Simulation summary

Formula, Symmetry, Theory, Computed VBM–CBM gap [eV]
SrCoSbO5, C2/c, HSE06, 3.1
pseudobrookite-type Sc2TiO5, -, HSE06, 4.9
FeNb2S6, C2/m, HSE06, 0.0
Tl2CdRuO6, R3, r2SCAN, 0.0
ZnSbF5, Cc, r2SCAN, 4.4
Ba2Cu(PO4)2, C2/m, HSE06, 4.2
Ca2FeNi3P4, P-4m2, r2SCAN, 0.0
YRuIr2B, P4/mmm, r2SCAN, 0.0
Rb2K2O(NO2)2, Immm, HSE06, 1.4
Ba2NiRh, R3m, r²SCAN+rVV10, 0.0
BaSr2O3, P-3m1, HSE06, 4.2
Rb4LaNp3O12, Im-3m, HSE06, 2.9
CsLi3Np2S6, C2/m, HSE06, 2.1
Cs2NaCrCl6, Fm-3m, HSE06, 3.8
RbTlMnCl4, P21/m, r²SCAN+U+rVV10, 4.4
NaOsH2Cl8, C2/m, r²SCAN+rVV10, 1.0